According to MACE-MPA-0 (machine-learned potential), Ba$_4$O$_{12}$SnZr$_3$ in P4/mmm (-1% biaxial strain in the (001) plane) (remark: without LO-TO splitting) has a highest-frequency Γ mode without LO–TO splitting of 689 cm^-1.
At the DFT-PBEsol level, AgCu$_3$O$_2$ in R$\bar{3}$m (remark: without LO-TO splitting) shows a highest-frequency Γ mode without LO–TO splitting of 626 cm^-1.
According to SevenNet-0 (machine-learned potential), NiZrO3 in R-3 (remark: without LO-TO splitting) has a highest-frequency Γ mode without LO–TO splitting of 617 cm^-1.
According to PET-OMat-S (machine-learned potential), a sheet of TaWS4 (+3.6% biaxial strain in its plane) (remark: without LO-TO splitting) has a highest-frequency Γ mode without LO–TO splitting of 391 cm^-1.